First-principles data

compound & symmetry & method & remark & result \\
\hline
Nd5Ge3N & #193 & DFT (r2SCAN) & 4f moments left out & net magnetic moment 0.00 μB/atom \\
Co8AlO4(PO4)3F4 & P1 & r2SCAN+U & - & volume 11.1 Å³/atom \\
Zn8Ti7GeN16 & #1 & r2SCANh & - & net magnetic moment 0.00 μB/atom \\
LiNi3O4 & #2 & DFT (r2SCAN) & - & bulk modulus 175 GPa \\